First-principles data

* Sc2IrIn (space group P4/mmm): r2SCAN electron occupation of the 5p subshell per indium atom 2.5, centroid of the occupied In 5p PDOS (EF = 0) -2.70 eV
* Al3V4Ti2C3 (space group C2/c, no. 15): r2SCAN electron occupation of the 3d subshell per titanium atom 2.9, centroid of the occupied Ti 3d PDOS (EF = 0) -2.48 eV, electron occupation of the 3d subshell per vanadium atom 3.9, centroid of the occupied V 3d PDOS (EF = 0) -2.50 eV, electron occupation of the 3p subshell per aluminum atom 2.4, centroid of the occupied Al 3p PDOS (EF = 0) -3.19 eV
* Tl3LaO6 (space group P21/m): r2SCAN electron occupation of the 4f subshell per lanthanum atom 0.2, DOS-weighted average of E − E_VBM over occupied La 4f states -1.19 eV, electron occupation of the 2p subshell per oxygen atom 4.9, DOS-weighted average of E − E_VBM over occupied O 2p states -1.78 eV
* Nb8In (space group I4/mmm): r2SCAN electron occupation of the 4d subshell per niobium atom 4.2, centroid of the occupied Nb 4d PDOS (EF = 0) -1.77 eV, electron occupation of the 5s subshell per indium atom 1.0, centroid of the occupied In 5s PDOS (EF = 0) -6.43 eV, electron occupation of the 5p subshell per indium atom 2.3, centroid of the occupied In 5p PDOS (EF = 0) -2.70 eV
* Rh3InLi4O8 (space group R-3m, no. 166): r2SCAN electron occupation of the 2p subshell per oxygen atom 5.0, DOS-weighted average of E − E_VBM over occupied O 2p states -4.19 eV
* RhK2CsO4 (space group I-42m, no. 121): r2SCAN electron occupation of the 2p subshell per oxygen atom 5.0, DOS-weighted average of E − E_VBM over occupied O 2p states -3.42 eV
* ZnAuPdNb (space group P4mm, no. 99): r2SCAN electron occupation of the 3d subshell per zinc atom 10, centroid of the occupied Zn 3d PDOS (EF = 0) -7.74 eV
* Mo3Rh2Pt2 (space group P-1): r2SCAN electron occupation of the 4d subshell per molybdenum atom 5.1, centroid of the occupied Mo 4d PDOS (EF = 0) -2.83 eV, electron occupation of the 4d subshell per rhodium atom 8.2, centroid of the occupied Rh 4d PDOS (EF = 0) -3.05 eV, electron occupation of the 5d subshell per platinum atom 8.8, centroid of the occupied Pt 5d PDOS (EF = 0) -4.23 eV
* AgIrSc2 (space group Fm-3m, no. 225): r2SCAN electron occupation of the 3d subshell per scandium atom 1.9, centroid of the occupied Sc 3d PDOS (EF = 0) -2.42 eV, electron occupation of the 5d subshell per iridium atom 8.1, centroid of the occupied Ir 5d PDOS (EF = 0) -2.83 eV, electron occupation of the 4d subshell per silver atom 9.7, centroid of the occupied Ag 4d PDOS (EF = 0) -5.76 eV
* CrW3P6O24 (space group P1, no. 1): r2SCAN+U electron occupation of the 2p subshell per oxygen atom 5.0, DOS-weighted average of E − E_VBM over occupied O 2p states -4.78 eV
* KRb5Br6 (space group C2/m, no. 12): r2SCAN+rVV10 electron occupation of the 4p subshell per rubidium atom 6.0, DOS-weighted average of E − E_VBM over occupied Rb 4p states -8.69 eV, electron occupation of the 3p subshell per potassium atom 6.0, DOS-weighted average of E − E_VBM over occupied K 3p states -11.46 eV, electron occupation of the 4p subshell per bromine atom 5.8, DOS-weighted average of E − E_VBM over occupied Br 4p states -0.40 eV
* Bi3O5 (space group P-1): r2SCAN electron occupation of the 6s subshell per bismuth atom 1.6, DOS-weighted average of E − E_VBM over occupied Bi 6s states -8.74 eV, electron occupation of the 6p subshell per bismuth atom 1.3, DOS-weighted average of E − E_VBM over occupied Bi 6p states -4.01 eV, electron occupation of the 2p subshell per oxygen atom 5.0, DOS-weighted average of E − E_VBM over occupied O 2p states -2.80 eV